Formula & Symmetry & System & Functional & Remark & Substitution energy [eV] \\
\hline
SnTaK$_{2}$O$_{6}$ & Fm-3m & Ge-for-Sn substitution ($\mathrm{Ge_{Sn}}$), 1 in 4 & vdW-DF-cx & doubtful: it includes the strain energy of another functional's geometry & 0.50 \\
SnLa$_{3}$O$_{3}$ & C2/m & Ga-for-Sn substitution ($\mathrm{Ga_{Sn}}$), 1 in 4 & r²SCAN & doubtful & 0.81 \\
SnTiBa$_{2}$O$_{6}$ & Fm-3m & Pb-for-Ba substitution ($\mathrm{Pb_{Ba}}$), 1 in 8 & PET-OMAD-S (machine-learned potential) & - & 4.26 \\
CuSrSi$_{3}$ & I4mm & Ge-for-Si substitution ($\mathrm{Ge_{Si}}$) (5-fold site), 1 in 27 & optB88-vdW & doubtful: it includes the strain energy of another functional's geometry & 0.03 \\
ZnZr$_{6}$N & P-1 & Bi-for-Zr substitution ($\mathrm{Bi_{Zr}}$) (13-fold site), 1 in 18 & optB88-vdW & doubtful: it includes the strain energy of another functional's geometry & 0.39 \\
Cu$_{4}$La$_{2}$Ge$_{3}$As & P4mm & Zn-for-Ge substitution ($\mathrm{Zn_{Ge}}$) (site 1 of 3), 1 in 9 & PET-MAD-S 1.6 (machine-learned potential) & - & 0.57 \\
Ca2SnO4 & Pbam & As substituting for O (4-fold site), 1 in 16 & AM05 & doubtful: it includes the strain energy of another functional's geometry & 6.47 \\
Y8P3Te4Se & R-3m & Lu substituting for Y (next to 3 P and 3 Te), 1 in 16 & optB88-vdW & doubtful: it includes the strain energy of another functional's geometry & 0.39 \\
As$_{2}$Se$_{3}$ & C2/m & Re-for-As substitution ($\mathrm{Re_{As}}$) (6-fold site), 1 in 12 & MACE-MPA-0 (machine-learned potential) & doubtful: it includes the strain energy of another functional's geometry & 0.21 \\
KRhTe2 & R3m & Sn substituting for Rh, 1 in 7 & r²SCAN & - & 0.83 \\
HfCaGeO$_{5}$ & C2/c & F-for-O substitution ($\mathrm{F_{O}}$) (site 1 of 3), 1 in 20 & GGA-PBEsol & - & 0.85 \\
kesterite ZnCu$_{2}$GeS$_{4}$ & I-4 & Te-for-Cu substitution ($\mathrm{Te_{Cu}}$) (site 2 of 2), 1 in 8 & GGA-PBEsol & doubtful: the cells may differ in a second way, such as a distortion that only some of them made, so their differences needn't come from the stated change & 3.01 \\
hexagonal Ta$_{2}$N & P-31m & Na-for-Ta substitution ($\mathrm{Na_{Ta}}$), 1 in 18 & HSE & - & 2.67 \\
Ga$_{2}$Ba$_{3}$Si$_{4}$ & C2/m & Cu-for-Ga substitution ($\mathrm{Cu_{Ga}}$), 1 in 6 & BEEF-vdW & doubtful: it includes the strain energy of another functional's geometry & -0.18 \\
PtFe$_{3}$ & R-3m & Pd-for-Pt substitution ($\mathrm{Pd_{Pt}}$), 1 in 8 & r²SCAN & - & 0.53 \\
CsCl-type RuSi & - & vanadium-for-Ru substitution, 1 in 16 & r²SCAN & doubtful & 1.25 \\
monoclinic fergusonite NbLuO$_{4}$ & - & Ag-for-Nb substitution ($\mathrm{Ag_{Nb}}$), 1 in 4 & GGA-PBEsol & - & 12.21 \\
CuO & P4$_{2}$/mmc & Br-for-O substitution ($\mathrm{Br_{O}}$), 1 in 16 & r²SCAN & - & 2.78 \\
Ni$_{2}$ZrSi$_{2}$ & I4/mmm & Li-for-Si substitution ($\mathrm{Li_{Si}}$), 1 in 10 & BEEF-vdW & - & 2.18 \\
In$_{2}$MgSe$_{4}$ & I-4 & I-for-Se substitution ($\mathrm{I_{Se}}$), 1 in 20 & LAK & doubtful: it includes the strain energy of another functional's geometry & 1.44 \\
ordered Sn$_{0.375}$Ge$_{0.625}$ & Pmm2 & Al-for-Sn substitution ($\mathrm{Al_{Sn}}$) (site 1 of 3), 1 in 12 & HSE & - & 0.03 \\
Rh$_{3}$Ca$_{2}$P & R-3m & Ni-for-Rh substitution ($\mathrm{Ni_{Rh}}$), 1 in 12 & DFT-LDA & doubtful: it includes the strain energy of another functional's geometry & 0.40 \\
ZrSc$_{3}$ & P-6m2 & Nb-for-Zr substitution ($\mathrm{Nb_{Zr}}$), 1 in 9 & SevenNet-0 (machine-learned potential) & - & 0.20 \\
ordered Cd$_{0.5}$Zn$_{0.5}$Te & R3m & In-for-Zn substitution ($\mathrm{In_{Zn}}$), 1 in 7 & OFR2 & doubtful: it includes the strain energy of another functional's geometry & 0.77 \\